Computed values

Ti-substituted Pca2₁ ZrO2, 12.5% of cation sites, on a (001) polar-phase template at 0% epitaxial strain, in its own energetically favored orientation, one Zr28Ti4O64 quasirandom configuration / r²SCAN+rVV10 / average Bader charge of Ti 2.36 e / average Bader charge of Zr 2.69 e / average Bader charge of O -1.32 e